First-principles data

LDA run on Sb4Se3Te3 (Cm), sheet, 3 layers (remark: doubtful) finished: electron affinity = 4.66 eV
LDA run on ordered Sn0.5Ge0.5Te (#8), (010)-oriented surface, 4.3 Å thick film finished: electron affinity = 4.17 eV
PBE run on K2AgTaS4 (#70), (010)-oriented surface, 6.8 Å thick film finished: electron affinity = 2.59 eV
r2SCAN+D3(BJ) run on LiCuS (#194), (11-20)-oriented surface, 9.7 Å thick film finished: electron affinity = 3.09 eV
PBEsol run on ordered Si0.5Ge0.5O2 (#109), (110)-oriented surface, 4.3 Å thick film finished: electron affinity = 5.52 eV
HSE06@PBE run on yttrium orthoniobate (#13), (001)-oriented surface, 10.6 Å thick film finished: electron affinity = 2.87 eV
r2SCAN run on α-cristobalite-like carbon dioxide (#92), (100)-oriented surface, 9.9 Å thick film finished: electron affinity = 3.19 eV
SCAN run on aluminium antimonide (#216), (110)-oriented surface, 13.1 Å thick film finished: electron affinity = 4.26 eV [lab value: electron affinity = 3.6 eV (single crystal, (110) face, 300 K)]
PBEsol run on ilmenite-type magnesium metagermanate, (0001)-oriented surface, 9.3 Å thick film finished: electron affinity = 2.19 eV
PBE+D3(BJ) run on ordered Sn0.5Ge0.5Bi2Te4 (#8), sheet, layer number N = 1 (remark: doubtful) finished: electron affinity = 4.83 eV
LDA run on ZnPS3 (#12), sheet, 2 ML finished: electron affinity = 4.23 eV
r2SCAN+rVV10 run on LiPbOI (#12), (010)-oriented surface, 8.1 Å thick film finished: electron affinity = 2.54 eV